First-principles data

Crystal & Symmetry & Case & Method & Remark & Result \\
\hline
InGaZnO₄ (amorphous, quench rate = 270 K/ps) & - & O vacancy holding one H (charge 0; as H on metal; the missing O was bonded to 2 In and 1 Ga; nearest metals In at 2.0 Å, Zn at 2.2 Å, Zn at 2.6 Å, Zn at 2.7 Å and Ga at 2.9 Å) & LAK on r2SCAN geometries & not checked against measurements; a learned potential made the glass; it may ionize in a larger cell & square root of the second central moment of the full EPR spectrum due to In, Ga and H hyperfine interactions 634.1 mT; RMS field spread σ_B of the whole In, Ga and H EPR hyperfine pattern about its center of gravity (largest single-nucleus contribution excluded) 12.4 mT; spin PR (fraction of the ~170-atom supercell) 0.030 \\
alpha-quartz SiO2 & P3221 & Hf on Si's site next to interstitial F, charge -1 & r2SCAN & - & QTAIM charge of a single Si atom 4.2 Å away from the defect centre 3.22 e \\